Computed values

amorphous SiO$_{2}$ surface with 4.1 OH groups per nm², band of the Si-O stretch of OH bonded to Si (mixed with the motion of the slab's own bonds; the 2nd highest in wavenumber of 3 such; 3 modes per cell) at the reacting site after the step O-H* + O-Ru(C5H5)* → (O)2Ru* + CpH (earlier: RuCp2 binds at O-H and loses Cp as CpH), cell area 1.5 nm² | r2SCAN+rVV10 (remark: such values missed their lab check in r2SCAN+rVV10; one small patch, and a learned potential made the glass; the product may have lower forms) | harmonic wavenumber of the band's lowest mode: 950 cm-1 | harmonic wavenumber of the band's highest mode: 973 cm-1